First-principles data

PBEsol run on rhombohedral Cu₂SrGe in R-3m, wavelength: 633, thickness: 10 finished: smallest eigenvalue of the plasma frequency tensor = 3.53 eV, R at 633 nm = 65 %, −ε′/ε″ (633 nm) = 0.82, L* = 78, a* = 8, color coordinate b* = 16
HSE06 run on orthorhombic lithium aluminum disulfide in Pna2₁ finished: calculated bandgap energy = 5.3 eV
r2SCAN+rVV10 run on tetragonal manganese(III) arsenate in I4₁md finished: maximum atomic magnetic moment μ_max = 3.32 Bohr magnetons, saturation magnetisation μ_0M_s = 0.79 T, E(lowest non-FM order) − E(FM) = 23 meV per magnetic atom
r2SCAN run on tetragonal Th₂AsS in P4/mmm finished: lowest principal resistivity ρ_min at 300 K (phonon scattering only) = 17.34 μΩ-cm, ratio of the resistivity along the least conductive direction to that along the most conductive = 1.03, ρph(77 K) from Ziman's formula with r2SCAN = 3.53 μΩ-cm, phonon-limited (1/ρ)(dρ/dT) at T = 300 K from r2SCAN = 0.348 % per K, τ_Drude (300 K, r2SCAN) = 9.9 fs, Drude plasma frequency calculated with r2SCAN = 5.31 eV
HSE06 run on KSc(SO4)2 in P-3 finished: calculated Eg (direct) = 6.83 eV
r2SCAN, from the Fermi surface run on tetragonal Pd₉Y₃B₂ in P4/mmm finished: mean plasma frequency = 3.08 eV
r2SCAN run on monoclinic Sc₂GaO₆B in P2₁/m, temperature: 300 finished: r2SCAN Boltzmann-transport lattice thermal conductivity κl along the best-conducting direction at 300 K = 20.52 W/m·K, minimum over directions of the r2SCAN lattice thermal conductivity (LTC) at 300 K = 7.02 W/m·K, κph anisotropy (most conductive over least conductive direction) at T = 300 K in r2SCAN = 2.9, Tr(κL)/3 of the isotopically pure material at 300 K (BTE, r2SCAN functional) = 12.19 W/m·K, mean phonon Γ/ω (r2SCAN, 300 K) = 1.1 %, relative coherence contribution to the lattice thermal conductivity at 300 K (BTE, r2SCAN) = 3 %
r2SCAN run on orthorhombic cadmium dithiocyanate in Pnnm finished: enthalpy of formation = 0.1 eV per atom; vs expt.: Cd(SCN)2 (phase not stated): formation enthalpy 12.43 kcal/mol, or 0.077 eV/atom (298 K)
r2SCAN+rVV10 run on orthorhombic SnLi₂F₄ in Immm finished: total magnetic moment per atom = 0.0 μB per atom
HSE06+D3 run on monoclinic GaHg₂AgTe₄ in Cm finished: calculated bandgap energy = 0.4 eV
optB86b-vdW run on Hf2PI2 in R-3m finished: enthalpy of formation = -1.0 eV per atom
r2SCAN run on rhombohedral zirconium nitride fluoride in R-3m finished: enthalpy of formation = -2.8 eV per atom
r2SCAN run on tetragonal W₆NdSi₂ in I4/mmm finished: mean atomic volume = 18 Å³ per atom
r2SCAN run on cubic AgTlCs₂F₆ in Fm-3m finished: ρ = 5.98 g/cc, formation energy ΔEcp relative to the most competing phases = -40 meV/atom, cohesive energy (E_coh) = 3.48 eV per atom
r2SCAN run on cubic TlLiCs₂F₆ in Fm-3m finished: total magnetic moment per atom = 0.0 μB per atom
r2SCAN run on orthorhombic CrVSi₄ in F222 finished: maximum atomic magnetic moment μ_max = 0.92 Bohr magnetons, saturation magnetisation μ_0M_s = 0.16 T, magnitude of the spin polarisation of the Fermi-level density of states = 100 %, E(lowest non-FM order) − E(FM) = 41 meV per magnetic atom
HSE06 run on orthorhombic sodium trifluoroberyllate in C222₁ finished: calculated Eg (direct) = 9.99 eV
HSE06 run on tetragonal ZnLiSiPN₄ in I-4 finished: calculated bandgap energy = 4.6 eV
r2SCAN run on rhombohedral Sn₂Pd₃S₂ in R-3m finished: mean atomic volume = 19 Å³ per atom
r2SCAN run on tetragonal WNbRbO₆ in P4₁ finished: ρ = 5.38 g/cc, formation energy ΔEcp relative to the most competing phases = -24 meV/atom, cohesive energy (E_coh) = 6.19 eV per atom
r2SCAN run on ThMgAlH in P-6m2 finished: enthalpy of formation = -0.3 eV per atom
r2SCAN with independent particles and HSE06's gap run on monoclinic CuNaCO₃ in P2₁/m, gap: HSE06, wavelength: 589, thickness: 500 finished: spread of the absorption onset energy E_onset between polarisations = 1.16 eV, absorption coefficient at 589 nm = 0.00 per μm, theoretical maximum solar cell efficiency for a film 500 nm thick = 0.7 %, IPA optical dielectric constant = 3.37, Abbe number (νd) = 16.0
r2SCAN run on cubic Ga₃Zr in Pm-3m finished: total magnetic moment per atom = 0.0 μB per atom
r2SCAN+rVV10 run on NaCuHfS3 in Cmcm finished: calculated Kane energy parameter of the lowest vertical band-to-band transition = 0.28 eV